Calculated properties

compound & space group & system & method & remark & result \\
\hline
tetragonal Co3Ga & I4/mmm, tetragonal & - & PBEsol+DMFT & - & largest lasting moment of a d shell in the paramagnet 0.859 μB; largest instantaneous moment of a d shell 1.606 μB; mass enhancement of the quasiparticles 2.146 \\
rock-salt manganese monoxide & - & - & PBEsol+DMFT & not the ground state & largest lasting moment of a d shell in the paramagnet 4.851 μB; largest instantaneous moment of a d shell 4.865 μB \\
cubic HfPtNi4 & F-43m, cubic & - & PBEsol+DMFT & - & largest lasting moment of a d shell in the paramagnet 0.134 μB; largest instantaneous moment of a d shell 1.024 μB; mass enhancement of the quasiparticles 1.521 \\
IrFe2Co2Ni & P2 & 1 + 1 superlattice & PBEsol+DMFT & - & largest lasting moment of a d shell in the paramagnet 1.754 μB; largest instantaneous moment of a d shell 2.364 μB \\
HfCoNiSi3 & R3m & - & PBEsol+DMFT & - & largest lasting moment of a d shell in the paramagnet 0.043 μB; largest instantaneous moment of a d shell 1.321 μB; mass enhancement of the quasiparticles 1.068 \\
orthorhombic Li2MnCl4 & Cmmm, orthorhombic & - & PBEsol+DMFT & - & largest lasting moment of a d shell in the paramagnet 4.854 μB; largest instantaneous moment of a d shell 4.868 μB \\
orthorhombic LaNi2In & Pmma, orthorhombic & - & PBEsol+DMFT & - & largest lasting moment of a d shell in the paramagnet 0.079 μB; largest instantaneous moment of a d shell 1.022 μB; mass enhancement of the quasiparticles 1.261 \\
Nb2Co3Si & P63/mmc & - & PBEsol+DMFT & - & largest lasting moment of a d shell in the paramagnet 0.161 μB; largest instantaneous moment of a d shell 1.740 μB; mass enhancement of the quasiparticles 1.280 \\
monoclinic Ti2CoSb & P21/m, monoclinic & - & PBEsol+DMFT & - & largest lasting moment of a d shell in the paramagnet 0.148 μB; largest instantaneous moment of a d shell 1.644 μB; mass enhancement of the quasiparticles 1.242 \\
trigonal Hf3Zr3MnInBi & P3, trigonal & (2,2) superlattice & PBEsol+DMFT & - & largest lasting moment of a d shell in the paramagnet 0.496 μB; largest instantaneous moment of a d shell 2.048 μB; mass enhancement of the quasiparticles 1.101 \\
tetragonal HfFeIr2Co2AlGa & P-4m2, tetragonal & (1,1) superlattice & PBEsol+DMFT & - & largest lasting moment of a d shell in the paramagnet 2.638 μB; largest instantaneous moment of a d shell 2.825 μB \\
cubic Ni4InSb & F-43m, cubic & - & PBEsol+DMFT & - & largest lasting moment of a d shell in the paramagnet 0.139 μB; largest instantaneous moment of a d shell 1.009 μB; mass enhancement of the quasiparticles 1.716 \\